Calculated properties

compound, space group, case, method, remark, result
Y₂Cu₇Al, P4̄m2, "Fe at the Cu position (site 2 of 5), on 1 of 28 sublattice sites", r²SCAN, -, ΔE_sub 0.7 eV
Si₂CN₄, Pc, "Fe at the Si position, on 1 of 8 sublattice sites", PBEsol, doubtful: it relaxed to a cell whose proportions differ from the given one's by over 8%, total magnetic moment per cell 4 μ_B; maximum local spin moment 2.752 μ_B